{"compound": "hollandite Mn4NaO8", "system": "element: Na", "method": "r2SCAN+U", "mean Na extraction potential from full to zero Na content [V]": 3.00}
{"compound": "LaNaNiO6Ru", "space_group": "P2_1", "system": "element: Na", "method": "r2SCAN+U", "mean Na extraction potential from full to zero Na content [V]": 3.71}